## rutile TiO2 (P42/mnm), +1.8% shear strain between [110] and [001]
DFT-PBEsol results
mean distance to the nearest neighbour: 1.943 Å
shortest distance from Ti to its first shell of neighbours: 1.939 Å
longest distance from Ti to its first shell of neighbours: 1.979 Å

## ZnCa2Cl6, 2D sheet
DFT-PBE results
mean distance to the nearest neighbour: 2.602 Å
height between the outermost atoms: 2.946 Å
lattice constant a: 3.949 Å
lattice constant b: 20.44 Å
mean distance from the Ca site to its 6 nearest neighbours: 2.746 Å

## TaFeSr2O6 (No. 123), uniaxial strain ∥ [100]: +1.6%, transverse dimensions constant
DFT (r2SCAN) results
mean distance to the nearest neighbour: 2.114 Å
shortest distance from O to its first shell of neighbours: 1.956 Å
longest distance from O to its first shell of neighbours: 2.094 Å

## Sn3HfO8 (No. 47), same cell size and shape as HfZr3O8
DFT-PBEsol results
mean distance to the nearest neighbour: 2.187 Å
mean distance from the Sn site to its 8 nearest neighbours: 2.192 Å

## chalcopyrite ZnGeAs2, same cell size and shape as ZnSiAs2
DFT-PBEsol results
mean distance to the nearest neighbour: 2.401 Å
mean distance from the Ge site to its 4 nearest neighbours: 2.410 Å

## NbC2 (No. 191), same cell size and shape as NbB2
DFT-PBEsol results
mean distance to the nearest neighbour: 2.002 Å
mean distance from the C site to its 3 nearest neighbours: 1.789 Å

## GeSc2S4, 2D sheet
DFT (LDA) results
mean distance to the nearest neighbour: 2.465 Å
lattice constant a: 3.584 Å
mean distance from the Sc site to its 6 nearest neighbours: 2.542 Å

## rock-salt BaTe (No. 225), uniaxial strain ∥ [111]: -4.5%, transverse dimensions constant
DFT-PBEsol results
mean distance to the nearest neighbour: 3.433 Å
shortest distance from Te to its first shell of neighbours: 3.433 Å
longest distance from Te to its first shell of neighbours: 3.433 Å

## B2NAs (Pmm2), on the lattice of B2NP
PBE+D3(BJ) results
mean distance to the nearest neighbour: 1.542 Å
mean distance from the As site to its 3 nearest neighbours: 1.846 Å

## VCd2AsO7 (No. 12), [100]–[010] shear strain: +3.6%
DFT (LDA) results
mean distance to the nearest neighbour: 1.783 Å
shortest distance from Cd to its first shell of neighbours: 2.176 Å
longest distance from Cd to its first shell of neighbours: 2.347 Å

## ZrCu (Pm-3m), +1.5% biaxial strain in the (001) plane, other dimensions held
DFT (r2SCAN) results
mean distance to the nearest neighbour: 2.847 Å
shortest distance from Zr to its first shell of neighbours: 2.847 Å
longest distance from Zr to its first shell of neighbours: 2.847 Å

## ilmenite FeTiO3, biaxially strained by +3% in the (0001) plane, cell otherwise fixed
DFT-PBE results
mean distance to the nearest neighbour: 1.970 Å
shortest distance from Ti to its first shell of neighbours: 1.931 Å
longest distance from Ti to its first shell of neighbours: 2.141 Å

## InAg (No. 166), biaxially strained by +3% in the (0001) plane, cell otherwise fixed
DFT-PBEsol results
mean distance to the nearest neighbour: 2.976 Å
shortest distance from In to its first shell of neighbours: 2.976 Å
longest distance from In to its first shell of neighbours: 3.264 Å

## SnSSe, 2D sheet, isotropic in-plane strain of +1.2%
DFT-PBEsol results
mean distance to the nearest neighbour: 2.638 Å
height between the outermost atoms: 3.031 Å
shortest distance from S to its first shell of neighbours: 2.609 Å
longest distance from S to its first shell of neighbours: 2.609 Å

## Cu
DFT (LDA) results
mean distance to the nearest neighbour: 2.492 Å
lattice constant a: 3.524 Å
mean distance from the Cu site to its 12 nearest neighbours: 2.492 Å
observed: a = 3.61 Å (fcc, 298 K)

## Sc5Y2N7 (No. 71), [010]–[001] shear strain: +4.5%
DFT-PBEsol results
mean distance to the nearest neighbour: 2.254 Å
shortest distance from Sc to its first shell of neighbours: 2.219 Å
longest distance from Sc to its first shell of neighbours: 2.337 Å

## Li2CaGeO4 (I-42m), -1.5% biaxial strain in the (001) plane, other dimensions held
DFT-PBEsol results
mean distance to the nearest neighbour: 1.876 Å
shortest distance from O to its first shell of neighbours: 1.765 Å
longest distance from O to its first shell of neighbours: 1.928 Å

## Pt4B3 (C2/c), on the lattice of Ni4B3
DFT-PBEsol results
mean distance to the nearest neighbour: 1.932 Å
mean distance from the Pt site to its 5 nearest neighbours: 2.097 Å

## GaAlN2 (P3m1), -2.4% biaxial strain in the (0001) plane, other dimensions held
DFT-PBE results
mean distance to the nearest neighbour: 1.894 Å
shortest distance from Al to its first shell of neighbours: 1.884 Å
longest distance from Al to its first shell of neighbours: 1.887 Å

## Mn2AsPO6, sheet
DFT-PBEsol results
remark: not the ground state
mean distance to the nearest neighbour: 1.735 Å
height between the outermost atoms: 3.263 Å
lattice constant a: 5.195 Å
mean distance from the O site to its first shell of neighbours: 1.850 Å

## NbSb2 (No. 12), biaxially strained by +1.6% in the (010) plane, cell otherwise fixed
DFT (r2SCAN) results
mean distance to the nearest neighbour: 2.895 Å
shortest distance from Sb to its first shell of neighbours: 2.862 Å
longest distance from Sb to its first shell of neighbours: 3.075 Å

## ferroelectric orthorhombic ZrO2, uniaxial strain ∥ [001]: +2.4%, transverse dimensions constant
DFT-PBEsol results
mean distance to the nearest neighbour: 2.076 Å
shortest distance from O to its first shell of neighbours: 2.043 Å
longest distance from O to its first shell of neighbours: 2.275 Å

## CdI2-type FeI2, biaxially strained by -4.5% in the (0001) plane, cell otherwise fixed
rev-vdW-DF2 results
mean distance to the nearest neighbour: 2.750 Å
shortest distance from Fe to its first shell of neighbours: 2.750 Å
longest distance from Fe to its first shell of neighbours: 2.750 Å

## β-AlGaO3, [010]–[001] shear strain: +5.4%
DFT-PBEsol results
mean distance to the nearest neighbour: 1.804 Å
shortest distance from Ga to its first shell of neighbours: 1.915 Å
longest distance from Ga to its first shell of neighbours: 2.153 Å

## MoGeSi (I4mm), +3% biaxial strain in the (001) plane, other dimensions held
DFT-PBE results
mean distance to the nearest neighbour: 2.647 Å
shortest distance from Mo to its first shell of neighbours: 2.688 Å
longest distance from Mo to its first shell of neighbours: 2.768 Å

## Co3Se4 (No. 227), same cell size and shape as Co3S4
DFT-PBE results
mean distance to the nearest neighbour: 2.155 Å
mean distance from the Se site to its 4 nearest neighbours: 2.227 Å

## Li2HfWO6 (R3), +3.6% uniaxial strain along [0001], other dimensions held
DFT-PBE results
mean distance to the nearest neighbour: 1.979 Å
shortest distance from Hf to its first shell of neighbours: 2.013 Å
longest distance from Hf to its first shell of neighbours: 2.208 Å

## Ni11Ge2Se4 (No. 99), biaxially strained by +2.4% in the (001) plane, cell otherwise fixed
rev-vdW-DF2 results
mean distance to the nearest neighbour: 2.396 Å
shortest distance from Ni to its first shell of neighbours: 2.303 Å
longest distance from Ni to its first shell of neighbours: 2.625 Å

## PbCdSSe (No. 25), same cell size and shape as CdHgSSe
DFT (r2SCAN) results
mean distance to the nearest neighbour: 2.530 Å
mean distance from the Pb site to its 4 nearest neighbours: 2.748 Å

## Mo4S3Te5 (No. 6), biaxially strained by +3% in the (001) plane, cell otherwise fixed
PBE+D3(BJ) results
mean distance to the nearest neighbour: 2.549 Å
shortest distance from Mo to its first shell of neighbours: 2.403 Å
longest distance from Mo to its first shell of neighbours: 2.746 Å

## BiScSr2O6 (No. 123), same cell size and shape as Sr2ScNbO6
DFT-PBEsol results
mean distance to the nearest neighbour: 2.140 Å
mean distance from the Bi site to its 6 nearest neighbours: 2.009 Å

## RuVO4 (Cmmm), +1% biaxial strain in the (001) plane, other dimensions held
DFT-PBEsol results
mean distance to the nearest neighbour: 1.916 Å
shortest distance from V to its first shell of neighbours: 1.901 Å
longest distance from V to its first shell of neighbours: 1.907 Å